Calculated properties

band alignment (HSE06, as a correction to r²SCAN+rVV10) gives Cs2AgScF6(110) surface [Fm-3m] (against: InP) (remark: about 1.6 eV more on a face of like energy) a barrier for electrons from InP by HSE06 at the most stable face of 2.49 eV. HSE06 with spin-orbit coupling predicts that AlTe [P6_3/mmc] has a calculated band gap of 1.38 eV. hybrid DFT (HSE06) gives V2MoO8 [Cm] a calculated band gap of 2.34 eV. G0W0 with spin-orbit coupling gives BiRhTi4Sn14O40 [P-1] a calculated band gap of 1.71 eV. hybrid DFT (HSE06) gives ErBiS3 [Pnma] (remark: 4f levels left out) a calculated band gap of 2.67 eV. DFT (r2SCAN) gives TlTaF6 [R-3] a density of 6.38 g/cm³ and a cohesive energy of 5.12 eV/atom. r²SCAN+rVV10 predicts that Cs4Zr9N12 [P-1] has an energy of formation of -1.54 eV per atom. DFT (r2SCAN) gives Hf3MnBe5 [P-62m] a density of 8.56 g/cm³, an energy above competing phases of 97 meV/atom, a cohesive energy of 4.69 eV/atom and a states at Fermi level of 0.31 per eV per atom. DFT (r2SCAN) gives Sn4Os3O14 [Cmmm] a largest atomic moment of 0.76 μB, a magnetisation of 0.01 T and a size of the spin polarisation at Fermi level of 3 %. r²SCANh predicts that Cd2Zn3I8 [P2_1/m] has a calculated least direct gap of 3.30 eV, a density of 4.70 g/cm³ and an energy above competing phases of 21 meV/atom. HSEsol predicts that alpha-quartz GeO2 [P3_121] has a calculated band gap of 5.56 eV. In the lab, it shows a band gap of 6.6 eV (hexagonal, quartz type). DFT (r2SCAN) predicts that the (111) surface of HgMoO4 [C2/c] has a surface energy of 0.31 J/m².